DFT results

At the r²SCAN level, CuTlSe2 in P-4m2 shows a calculated density of 6.868 g/cm³, a mean nearest-neighbor separation of 2.493 Å, a unit-cell parameter a of 4.199 Å, a cell length c of 5.840 Å and an average of the 4 shortest interatomic distances from the Tl site of 2.711 Å. Experimentally, CuTlSe2 (chalcopyrite, I-42d) has a density of 7.11 g/cm³ (low-temperature form).

At the r²SCAN level, Sc4PSb3 in Cmmm shows a calculated density of 5.048 g/cm³, a mean nearest-neighbor separation of 2.812 Å, a unit-cell parameter a of 8.159 Å, a length of lattice vector b of 11.49 Å, a cell length c of 4.043 Å and an average of the 6 shortest interatomic distances from the P site of 2.757 Å.

At the r²SCAN level, ScAgCuIn in F-43m (+2% biaxial strain in the (001) plane) shows a calculated density of 7.680 g/cm³, a mean nearest-neighbor separation of 2.856 Å, a minimum first-shell coordination distance d_min of Sc of 2.856 Å, a longest Sc bond length in the first coordination shell of 2.856 Å and a strain along the (001) plane normal of -2.740 %.

According to r²SCAN, Sr4H5F3 in P-43m has a calculated density of 3.466 g/cm³, a mean nearest-neighbor separation of 2.517 Å, a unit-cell parameter a of 5.825 Å, an average distance from F to its 4 nearest neighbors of 2.517 Å and an average distance from H to its 4 nearest neighbors of 2.525 Å.

At the GGA-PBEsol level, CaSe2 in C2/m shows a calculated density of 3.820 g/cm³, a mean nearest-neighbor separation of 2.596 Å, a unit-cell parameter a of 6.988 Å, a length of lattice vector b of 5.056 Å, a cell length c of 5.290 Å and a β (conventional cell) of 112.9 degrees.

At the r²SCAN level, GeZrSnO6 in Cm shows a calculated density of 5.738 g/cm³, a mean nearest-neighbor separation of 1.977 Å, a unit-cell parameter a of 14.59 Å, a length of lattice vector b of 3.111 Å, a cell length c of 4.830 Å and a β (conventional cell) of 91.60 degrees.

At the r²SCAN level, Zn5SnSi in P4/mmm shows a calculated density of 6.470 g/cm³, a mean nearest-neighbor separation of 2.635 Å, a unit-cell parameter a of 4.031 Å, a cell length c of 7.480 Å and an average first-shell bond length around the Zn site of 2.777 Å.

According to r²SCAN, RbCsO6 in Cmmm has a calculated density of 3.308 g/cm³, a mean nearest-neighbor separation of 1.711 Å, a unit-cell parameter a of 5.831 Å, a length of lattice vector b of 8.316 Å, a cell length c of 6.508 Å and an average of the 14 shortest interatomic distances from the Cs site of 3.188 Å.

At the r²SCAN level, VCr3 in Fm-3m shows a calculated density of 7.380 g/cm³, a mean nearest-neighbor separation of 2.473 Å, a unit-cell parameter a of 5.711 Å, an average distance from V to its 8 nearest neighbors of 2.473 Å and an average distance from Cr to its 8 nearest neighbors of 2.473 Å.

At the r²SCAN level, Mn2Co3In in Cmmm shows a calculated density of 8.495 g/cm³, a mean nearest-neighbor separation of 2.510 Å, a unit-cell parameter a of 4.162 Å, a length of lattice vector b of 12.38 Å, a cell length c of 3.046 Å and an average of the 14 shortest interatomic distances from the In site of 2.766 Å.

According to r²SCAN, ScCoPtAg in Pmmm has a calculated density of 10.83 g/cm³, a mean nearest-neighbor separation of 2.793 Å, an average distance from Pt to its 12 nearest neighbors of 2.804 Å and an average distance from Co to its 12 nearest neighbors of 2.804 Å.

At the r²SCAN level, CuAl in P42/mmc shows a calculated density of 5.681 g/cm³, a mean nearest-neighbor separation of 2.597 Å, a unit-cell parameter a of 5.430 Å, a cell length c of 3.589 Å and an average of the 12 shortest interatomic distances from the Cu site of 2.645 Å. Experiment gives CuAl (body-centered orthorhombic) a density of 5.13 g/cm³.